First-principles data

Task: estimate the DFT-r2SCAN result for ScZrFeSi2 [C2/m].
Answer: bare plasma frequency ω_pl 1.60 eV, RMS Fermi velocity 2.00 ×10⁵ m/s, ρλ 42.0 ×10⁻¹⁶ Ω m², lowest plasma frequency ω_p 1.47 eV, largest principal value of ω_p 1.69 eV and ρλ along the most favorable axis 38.6 ×10⁻¹⁶ Ω m²